First-principles data

At the r²SCAN and r²SCAN+rVV10 level, triclinic MgBi2F12 (P-1, triclinic) shows an ω_LO,max of 624 1/cm.
At the r²SCAN and HSE06 level, AgAuF7 (Pnma) (remark: has imaginary modes) shows an ω_LO,max of 666 1/cm.
According to r2SCAN, orthorhombic VCu2KS4 (Ama2, orthorhombic) has an ω_LO,max of 497 1/cm.
According to r²SCAN+U and HSE06, tetragonal HfFe2F8 (I-42m, tetragonal) has an ω_LO,max of 598 1/cm.
According to r²SCAN and PBEsol+U, tetragonal RuMg2O4 (P4122, tetragonal) has an ω_LO,max of 919 1/cm.
At the r2SCAN level, triclinic TaLu3O7 (P-1, triclinic) shows an ω_LO,max of 770 1/cm.
At the r2SCAN level, In2TiO5 (Cmcm) shows an ω_LO,max of 822 1/cm.
According to r²SCAN+U and HSE06, cubic TiMnSr2O6 (Fm-3m, cubic) has an ω_LO,max of 791 1/cm.